Calculated properties

(001)-oriented KTlCl4 surface in I4_1/a, 15.1-Å-thick slab by DFT-r2SCAN => surface energy 0.11 J/m²
(10-11)-oriented Ta3Mo4 surface in R-3m, 11.4-Å-thick slab by DFT-HSE06 (remark: doubtful: it includes the strain energy of another functional's geometry) => surface energy 3.49 J/m²
(110)-oriented TiTaNbRh surface in F-43m, 4.5-Å-thick slab by DFT-r2SCAN => surface energy 2.23 J/m²
(111)-oriented antifluorite magnesium germanide surface in Fm-3m, 11.0-Å-thick slab by DFT-r2SCAN => surface energy 0.66 J/m²
(11-20)-oriented Hf3ZrN3 surface in R3m, 8.0-Å-thick slab by DFT-r2SCAN => surface energy 2.49 J/m²
(100)-oriented CoNbGe2 surface in P4/nmm, 9.2-Å-thick slab by vdW-DF3-opt2 (remark: doubtful: it includes the strain energy of another functional's geometry) => surface energy 2.06 J/m²
Nb3W2Mo2 in R-3m, (10-11) surface, 7.7 Å film by optPBE-vdW (remark: doubtful: it includes the strain energy of another functional's geometry) => surface energy 3.25 J/m²
(100)-oriented MoSi2-type OsAl2 surface, 9.5-Å-thick slab by LAK (remark: doubtful: it includes the strain energy of another functional's geometry) => surface energy 2.87 J/m²
TaW3Mo4 in Immm, (010) surface, 6.7 Å film by HISS (remark: doubtful: it includes the strain energy of another functional's geometry) => surface energy 3.81 J/m²
(100)-oriented Y2CuSe surface in Cmcm, 7.7-Å-thick slab by DFT-PBEsol => surface energy 1.31 J/m²
(11-20)-oriented LiBaInCl6 surface in P312, 13.1-Å-thick slab by BEEF-vdW (remark: doubtful: it includes the strain energy of another functional's geometry) => surface energy 0.25 J/m²
(11-20)-oriented Na2ThF6 surface in P-31m, 5.6-Å-thick slab by DFT-r2SCAN => surface energy 0.36 J/m²
(10-11)-oriented LaV6Sn6 surface in P6/mmm, 12.7-Å-thick slab by SevenNet-l3i5 (machine-learned potential) => surface energy 1.22 J/m²
(010)-oriented Na2Cu2CrTe4 surface in C2/m, 4.0-Å-thick slab by DFT-r2SCAN => surface energy 0.32 J/m²
(110)-oriented MgZrN2 surface in I4_1/amd, 14.1-Å-thick slab by DFT-r2SCAN => surface energy 2.75 J/m²
(0001)-oriented Hf3ZrIn3 surface in P6_3/m, 5.0-Å-thick slab by MACE-MPA-0 (machine-learned potential) => surface energy 0.98 J/m²
HfGe2BiO8 in I-4m2, (100) surface, 10.2 Å film by DFT-HSE06 (remark: doubtful: it includes the strain energy of another functional's geometry) => surface energy 0.70 J/m²
(001)-oriented ZrPtGe surface in Pnma, 3.8-Å-thick slab by DFT-r2SCAN => surface energy 1.95 J/m²
(10-10)-oriented Ti6CoSe2 surface in P-62m, 5.9-Å-thick slab by DFT-PBEsol => surface energy 1.57 J/m²
(100)-oriented SrZnRhSn2 surface in P4/nmm, 9.1-Å-thick slab by DFT-r2SCAN => surface energy 0.89 J/m²
(11-20)-oriented SmTlS2 surface in R-3m, 4.1-Å-thick slab by DFT-r2SCAN (remark: doubtful: it includes the strain energy of another functional's geometry) => surface energy 0.50 J/m²
(001)-oriented SrIrIn2 surface in Cmcm, 8.0-Å-thick slab by r²SCAN+SOC (remark: doubtful: it includes the strain energy of another functional's geometry) => surface energy 0.92 J/m²
(100)-oriented Pd2TeSe2S surface in P2_1, 18.3-Å-thick slab by MS-PBEl (remark: doubtful: it includes the strain energy of another functional's geometry) => surface energy 0.29 J/m²
(111)-oriented palladium surface, 4.5-Å-thick slab by MACE-MPA-0 (machine-learned potential) => surface energy 1.32 J/m² [experiment: Pd (fcc, Fm-3m): mean surface energy 2.1 J/m²]